Calculated properties

- CoCp2 adsorbed on bare Co(0001), coverage 1.19 per nm², intact: rev-vdW-DF2 (remark: partly dissociated, with a bond stretched by over 18%; at best metastable, as a reacted form is lower in r2SCAN+rVV10) min d(Co–Co) (adsorbate–substrate) 2.25 Å
- Co(cyclo[CCHCHCHCH])Cp adsorbed on Al/Co-terminated CoAl(110): rev-vdW-DF2 nearest-neighbor distance from adsorbate Co to surface Co 2.41 Å, shortest interfacial Co–Al bond, adsorbate Co to surface Al 2.62 Å, shortest interfacial C–Co bond, adsorbate C to surface Co 1.95 Å, shortest interfacial C–Al bond, adsorbate C to surface Al 2.38 Å, longest intra-adsorbate Co-C bond length 2.12 Å, largest C-C bond length inside the adsorbate 1.50 Å